Computed values

BaSrSi4 (C222_1)
functional: GGA-PBE
mean atomic volume: 25 Å^3/atom